When a sheet of PtTa$_{2}$Se$_{6}$ is calculated with HSE06, the D(E) averaged from about 0.4 eV below to about 0.4 eV above E$_{F}$ is 0.134 states/eV per atom.

We ran TM on Te substituting for Se in Pd2Se3 (space group R-3c) (1 in 24) and found that its D(E) averaged from about 0.4 eV below to about 0.4 eV above E$_{F}$ is 0.533 states/eV per atom.

We ran r2SCAN on Pd7SnP2 (space group Fmmm) and found that its D(E) averaged from about 0.4 eV below to about 0.4 eV above E$_{F}$ is 0.418 states/eV per atom.

When cubic Laves phase ThOs$_{2}$ is calculated with PBEsol, the D(E) averaged from about 0.4 eV below to about 0.4 eV above E$_{F}$ is 0.948 states/eV per atom.

When a neutral H interstitial (H$_\text{i}$) in hexagonal Ti$_{2}$RuAl$_{3}$ (space group P6$_{3}$/mmc) (cell size N$_{atoms}$ = 36) is calculated with rev-vdW-DF2, the D(E) averaged from about 0.4 eV below to about 0.4 eV above E$_{F}$ is 0.898 states/eV per atom.

We ran HSE06 on substitutional Nb on the Ti site (Nb$_\text{Ti}$) (site 2 of 3) in monoclinic Ti$_{5}$In$_{6}$ (space group C2/m) (1 out of 15) and found that its D(E) averaged from about 0.4 eV below to about 0.4 eV above E$_{F}$ is 0.482 states/eV per atom.

When a neutral Si self-interstitial (Si$_\text{i}$) in hexagonal ScNi$_{2}$Si (space group P6$_{3}$/mmc) (cell size N$_{atoms}$ = 32) is calculated with HSE06, the D(E) averaged from about 0.4 eV below to about 0.4 eV above E$_{F}$ is 0.322 states/eV per atom.

We ran r2SCAN on Zr6IrTe2 (space group P-62m) and found that its D(E) averaged from about 0.4 eV below to about 0.4 eV above E$_{F}$ is 0.631 states/eV per atom.

When rhombohedral Ag$_{4}$GeSb$_{3}$Te$_{8}$ (space group R$\bar{3}$m) is calculated with r2SCAN-L, the D(E) averaged from about 0.4 eV below to about 0.4 eV above E$_{F}$ is 0.287 states/eV per atom.

When a neutral Hf-site vacancy (V$_\text{Hf}$) (site 3 of 3) in trigonal Hf$_{5}$TaC$_{4}$N$_{2}$ (space group P$\bar{3}$m1) (cell size N$_{atoms}$ = 36) is calculated with r2SCAN-L, the D(E) averaged from about 0.4 eV below to about 0.4 eV above E$_{F}$ is 0.193 states/eV per atom.

When substitutional Ti on the Hf site (Ti$_\text{Hf}$) (13-fold site) in tetragonal Hf$_{4}$RhZn (space group P4/mmm) (1 out of 16) is calculated with HSE06, the D(E) averaged from about 0.4 eV below to about 0.4 eV above E$_{F}$ is 0.474 states/eV per atom.

When monoclinic Ca$_{2}$Mg$_{10}$AlIn$_{2}$Ga (space group C2) is calculated with LDA (remark: doubtful), the D(E) averaged from about 0.4 eV below to about 0.4 eV above E$_{F}$ is 0.345 states/eV per atom.

We ran SOGGA11 on substitutional Lu on the Hf site (Lu$_\text{Hf}$) in tetragonal Hf$_{2}$Ge (space group I4/mcm) (1 out of 16) and found that its D(E) averaged from about 0.4 eV below to about 0.4 eV above E$_{F}$ is 0.498 states/eV per atom.

When A15 trimolybdenum silicide is calculated with LDA, the D(E) averaged from about 0.4 eV below to about 0.4 eV above E$_{F}$ is 0.482 states/eV per atom.

We ran HSE06 on substitutional La on the Y site (La$_\text{Y}$) (next to 1 As, 2 P and 3 Te) in rhombohedral Y$_{8}$AsP$_{3}$Te$_{4}$ (space group R$\bar{3}$m) (1 out of 16) and found that its D(E) averaged from about 0.4 eV below to about 0.4 eV above E$_{F}$ is 0.305 states/eV per atom.

We ran PBEsol on tetragonal La$_{2}$Mo$_{2}$O$_{7}$ (space group I4$_{1}$/amd) and found that its D(E) averaged from about 0.4 eV below to about 0.4 eV above E$_{F}$ is 0.310 states/eV per atom, its spin polarization around the Fermi energy is 80.54 % and its maximum local spin moment is 1.261 μB.

When a neutral Nb-site vacancy (V$_\text{Nb}$) (site 1 of 2) in monoclinic TiNbN$_{2}$ (space group P2/m) (cell size N$_{atoms}$ = 24) is calculated with OFR2, the D(E) averaged from about 0.4 eV below to about 0.4 eV above E$_{F}$ is 0.377 states/eV per atom.

We ran LDA on substitutional Cl on the P site (Cl$_\text{P}$) (site 2 of 2) in triclinic Y$_{6}$P$_{3}$TeSe$_{2}$ (space group P$\bar{1}$) (1 out of 9) and found that its D(E) averaged from about 0.4 eV below to about 0.4 eV above E$_{F}$ is 0.359 states/eV per atom.

When tetragonal Zr$_{2}$PtPdCu$_{2}$In$_{2}$ (space group P$\bar{4}$m2) is calculated with LDA, the D(E) averaged from about 0.4 eV below to about 0.4 eV above E$_{F}$ is 0.421 states/eV per atom.

When rhombohedral TiVWFe$_{9}$ (space group R3m) is calculated with MS-B86bl (remark: doubtful), the D(E) averaged from about 0.4 eV below to about 0.4 eV above E$_{F}$ is 1.051 states/eV per atom, the spin polarization around the Fermi energy is -36.19 % and the maximum local spin moment is 1.352 μB.

We ran PBEsol on orthorhombic Sr$_{2}$Rh$_{4}$InAs$_{3}$ (space group C222) and found that its D(E) averaged from about 0.4 eV below to about 0.4 eV above E$_{F}$ is 0.591 states/eV per atom.

When tetragonal Sr$_{2}$Rh$_{3}$AgSb$_{4}$ (space group P$\bar{4}$m2) is calculated with mBEEF, the D(E) averaged from about 0.4 eV below to about 0.4 eV above E$_{F}$ is 0.534 states/eV per atom.

When tetragonal Ca$_{2}$TiPt$_{3}$Si$_{4}$ (space group P$\bar{4}$m2) is calculated with r2SCAN, the D(E) averaged from about 0.4 eV below to about 0.4 eV above E$_{F}$ is 0.439 states/eV per atom.

When Zr5TaRu8Ga2 (space group P2/m) is calculated with r2SCAN, the D(E) averaged from about 0.4 eV below to about 0.4 eV above E$_{F}$ is 0.272 states/eV per atom and the enthalpy of mixing ΔH$_{mix}$ from the R$\bar{3}$m end members Zr$_{3}$Ru$_{4}$Ga and Ta$_{3}$Ru$_{4}$Ga is -34.88 meV atom⁻¹.